DFT results

Crystal & Case & Functional & Remark & Result \\
\hline
2×1-reconstructed Si(100) with each dimer atom terminated by one H & reaction Si-H* + GaMe3 → Si-GaMe2* + CH4 (ligand exchange on a hydrogen-ended surface), 1.18 nm² cell & HSE06-D3(BJ)//r2SCAN+rVV10 & not checked against measurements & adsorption energy before reaction (negative if bound) -0.55 eV; reaction energy (from the separated reactants to the separated products) -1.07 eV; reaction energy (from the separated reactants to the adsorbed products, before desorption) -1.24 eV; desorption energy of the gaseous product 0.17 eV \\
amorphous SiO$_2$ with a surface OH density of 4.1 nm⁻² & etch step (*O)2SiF2 + CF4(g) → (*O)SiF3 + *OCF3 (CF4 breaking the Si-O back bond; once the site has reacted with 1 HF), at the Si that starts bonded to F at 1.57, F at 1.58, O at 1.60 and O at 1.61 Å, whose 1.61 Å bond breaks, 1.45 nm² cell & HSE06-D3(BJ)//r2SCAN+rVV10 with a ωB97M-V cluster correction & not checked against measurements; one patch of a glass that a learned potential made; one site of one small amorphous model; the surface is metastable, as it has a lower form & adsorption energy before reaction (negative if bound) -0.21 eV; reaction energy (from the separated reactants to the product) -0.31 eV \\